DFT results

According to DFT (r2SCAN), rhombohedral Ag₄Sb₃S₈ in R-3m, #166 has an unscreened Drude plasma energy of 2.50 eV, a lowest bare plasma energy over all polarisations of 2.30 eV, a lowest plasmon excitation energy of 1.05 eV, an optical transparency window width ΔE above the plasmon of 0.00 eV, an opaque-surface solar absorptance α_sol of 67 % and a T_vis of a 10 nm film of 54 %.
At the DFT (r2SCAN) level, cubic NdMgCu₄ in F-43m, #216 shows an interband ε2 at 3 eV of 9.7 and an interband ε2 at 5 eV of 6.7.
At the r2SCAN+U level, trigonal Rb₃Zn₂VF₉ in P-3m1, #164 shows an ab-plane effective electron mass of 0.48 mₑ and an effective electron mass in the c direction of 0.53 mₑ.
According to DFT (r2SCAN), tetragonal Ti₄WRu₅ in P4/mmm, #123 has a shear modulus of 117 GPa, a modulus of elasticity of 303 GPa, a Poisson's ratio of 0.30, a mass density of 10.1 g cm⁻³, an inverse volume compressibility of 249 GPa and a universal elastic anisotropy index of 0.12.